DFT results

Formula & Space group & Case & Method & 5 nm particle formation energy from slabs optimized with a machine learning potential rather than DFT [eV per atom] \\
\hline
tetragonal gadolinium oxide chloride (GdOCl) & P4/nmm & - & r2SCAN, with faces that a learned potential relaxed and DFT didn't & -3.273 \\
tetragonal NdBiOS$_2$ & P4/nmm & - & r2SCAN, with faces that a learned potential relaxed and DFT didn't & -1.770 \\
monoclinic CaMgF$_4$ & C2/c & - & r2SCAN, with faces that a learned potential relaxed and DFT didn't & -3.939 \\
LaTi3SnSb3 & Fmmm & - & r2SCAN, with faces that a learned potential relaxed and DFT didn't & -0.527 \\
rhombohedral ErAuH & R$\bar{3}$m & face: (0 0 1) & r2SCAN, with faces that a learned potential relaxed and DFT didn't & -0.556 \\
rhombohedral Gd$_3$O$_4$Br & R$\bar{3}$m & - & BEEF-vdW, with faces that a learned potential relaxed and DFT didn't & -3.127 \\
rutile-type palladium difluoride & P4$_2$/mnm & - & r2SCAN, with faces that a learned potential relaxed and DFT didn't & -1.340 \\
tetragonal LuYO$_2$Cl$_2$ & P4mm & face: (0 0 1) & r2SCAN+rVV10, with faces that a learned potential relaxed and DFT didn't & -3.358 \\